First-principles data

## NH₃ adsorbed on the clean Re(0001) surface, coverage 0.95 per nm², intact
r2SCAN+rVV10 results
net Bader charge on the adsorbate: 0.10 e
work function change on adsorption: -0.83 eV

## hydroxylated monoclinic HfO₂(1̄11) surface (2.3 terminal OH/nm², 2.3 bridging OH/nm²), C atom (in CO2; bonded to 2 O, and to O of the surface) of reacted CO2 (turned into CHO3 (with OH from the slab, on Hf)), coverage 0.76 per nm²
r2SCAN ΔSCF on r2SCAN+rVV10 geometries results
remark: not checked against measurements; other products may be lower
initial-state part of the C 1s shift (relative to C bonded to 2 O in gaseous CO2): 0.40 eV

## cleavage of hydrogen from surface-bound CH₃NH₂, with CH₃NH and H both staying adsorbed, on C54-TiSi₂(111) terminated by silicon
harmonic transition-state theory on RPBE//rev-vdW-DF2 results
log10 of the forward rate constant in s⁻¹ (200 °C): 4.3
log10 of the forward rate constant in s⁻¹ (300 °C): 5.8
log10 of the forward rate constant in s⁻¹ (400 °C): 6.8
log10 of the backward rate constant in s⁻¹ (300 °C, per site at unit coverages): 3.0
log10 of the reaction probability per collision from the gas (300 °C): -9.9

## surface reaction CH₃NH₂_ads → CH₃_ads + NH₂_ads at the Co/Si-terminated (110) surface of CoSi₂
optB88-vdW//rev-vdW-DF2 results
remark: the same calculation in rev-vdW-DF2 missed its lab check
activation barrier from the adsorbed reactant: 1.96 eV
energy of the transition state relative to the gas-phase reactant: 0.72 eV

## 5-layer stack of WS2 in AbA BcB CbC BcB CaC stacking, sites lettered from the bottom, anions in capitals
optB86b-vdW results
remark: not checked against measurements
mean electrostatic potential at layer 2's atoms minus layer 1's (from the bottom): -49.8 mV
mean electrostatic potential at layer 3's atoms minus layer 2's (from the bottom): -0.7 mV
mean electrostatic potential at layer 4's atoms minus layer 3's (from the bottom): 0.1 mV
mean electrostatic potential at layer 5's atoms minus layer 4's (from the bottom): -63.8 mV

## B1 lutetium monosulfide, r2SCAN structure
r2SCAN + SOC results
mean Fermi velocity: 10.4 ×10⁵ m/s

## clean (111) facet of Cu, reaction HfCp(NMe2)3 → C11H22HfN3* + H* (by C-H scission; HfCp(NMe2)3 = (cyclopentadienyl)tris(dimethylamido)hafnium) at a full inhibitor layer of benzenethiol (bound by PhSH → C6H5S* + ½ H2; 5.4 per nm²), 1.48 nm² cell, gas at 10 Pa
transition-state theory on rev-vdW-DF2//r2SCAN+rVV10 results
remark: not checked against measurements; a surface atom is drawn up, over an unknown barrier; from a constrained structure, not a true saddle; its electronic state is in doubt; with estimated vibrations
log10 of the rate constant of the reaction from the adsorbed state in s⁻¹ (250 °C): -20.1

## Ge(OH)₂F-OGe(OH)₃ dissolved in water, before any attack on the bond shown by the dash
B3LYP-D4/C-PCM results
Ge-O distance (bond to the leaving group): 1.763 Å

## amorphous oxide of Ga and Zn in the atomic ratio 2:1, Zn atom (neighbours O at 1.93, 1.97 and 1.99 Å; nearest metal Ga at 2.96 Å; 1.99 Å from the defect) at an O vacancy (charge +1; the missing O was bonded to 2 Ga and 1 Zn; nearest metals Ga at 1.9 Å, Zn at 2.0 Å, Ga at 2.2 Å, Ga at 3.2 Å and Ga at 3.5 Å)
LAK on r2SCAN geometries results
remark: a learned potential made the glass; this form is never the stable one in HSE06
net s spin on the atom (in its PAW sphere): 0.007 electrons
net p spin on the atom (in its PAW sphere): 0.016 electrons
net d spin on the atom (in its PAW sphere): 0.014 electrons

## amorphous Ta₂O₅ with 4.7 OH/nm², reaction O-H* + MoO2Cl2 → O-MoO2Cl* + HCl, 1.27 nm² cell, gas at 10 Pa
transition-state theory on ωB97M-V//r2SCAN+rVV10 results
remark: r2SCAN+rVV10 missed its lab check on sticking probabilities; a higher saddle may lie on the way; a lower path may exist; a proton moves first, over the path's highest saddle; includes a surface proton's move; one patch of a glass that a learned potential made; other bonds change too; the slab has a lower form; with estimated vibrations
log10 of the net rate per site in s⁻¹, ignoring competing reactions (150 °C): 4.3
log10 of the net rate per site in s⁻¹, ignoring competing reactions (250 °C): 4.2
log10 of the net rate per site in s⁻¹, ignoring competing reactions (350 °C): 4.2
log10 of the net rate per site in s⁻¹, ignoring competing reactions (450 °C): 4.1

## CHC* → C2* + H* on the Al-terminated θ-CuAl₂(001) surface
r2SCAN+rVV10//rev-vdW-DF2 results
remark: the same calculation in rev-vdW-DF2 missed its lab check; the surface itself rearranges
activation barrier from the adsorbed reactant: 0.84 eV

## Ru(CO)* → Ru* + CO* on the Ru(101̄5) surface
r2SCAN+rVV10//rev-vdW-DF2 results
remark: the same calculation in rev-vdW-DF2 missed its lab check; an earlier saddle may be higher
activation barrier from the adsorbed reactant: 0.19 eV